Crystal & System & Method & Remark & Result \\
\hline
diamond-cubic germanium & carbon-vacancy complex, in its lowest form at each charge & DD-r²SCAN & the spin is unsure & relaxation volume ΔV$_{rel}$ of the 0 charge state -30.8 Å3; biaxial strain coefficient of the defect formation energy ((001) plane, tensile positive), lowest value over all orientations, charge state 0 159 meV/%; largest (most positive or least negative) strain derivative of the formation energy among defect orientations, (001) biaxial tension, q = 0 235 meV/%; dE_f/dε for uniaxial stress ∥ [110] (ε > 0 in tension, q = 0, min. over orientations) 17 meV/%; highest slope of formation energy vs. tensile strain among defect orientations, uniaxial stress along [110], charge 0 213 meV/% \\
theta-alumina & defect pair of an oxygen-site vacancy and carbon substituting for oxygen, in the lowest form on its migration path & DFT (PBEsol) & a rival form or path lies close; not checked against measurements & relaxation volume in charge state -2 with the Fermi level at the valence band maximum 8.4 Å3; V$_{rel}$ (q = -2, E$_{F}$ = CBM) -6.0 Å3 \\